Simulation summary

When monoclinic Ra₂LaBiO₆ (radium lanthanum bismuth oxide) (C2/m) is calculated with v2-sregTM, the CBM effective mass is 0.46 m_e.
We ran r²SCAN on rhombohedral Li₄SrAs₂ (lithium strontium arsenide) (R-3m) and found that its hole effective mass (harmonic mean over directions) is 0.389 m_e.
When orthorhombic EuMnSbF (Pmmn) is calculated with PET-OMat-S (machine-learned potential) (remark: doubtful: it relaxed to a cell whose proportions differ from the given one's by over 8%; without LO-TO splitting), the highest Γ-point phonon frequency is 230 cm⁻¹.
We ran HSE06 on cubic Li-Rh-In compound LiRh₂In (Fm-3m) and found that its min. optical phonon freq. at Γ (imag. as negative) is 165.4 cm⁻¹.